Simulation summary

gallium(III) arsenide (GaAs), chlorine replacing arsenic (ClAs), charge +1, spin 1/2, about C3v symmetry, nucleus: As with 4 Ga at 2.44 to 2.45 Å, 10.19 Å from the atom with the most spin, mean of 3 alike by hybrid DFT (HSE06) (remark: this charge is never the stable one; the isotropic part lacks core polarization; in a test radical the isotropic part was over 25% off the all-electron value) → isotropic ⁷⁵As hyperfine coupling a 12.0 MHz, axial ⁷⁵As hyperfine coupling b (A∥ = a + 2b) 0.25 MHz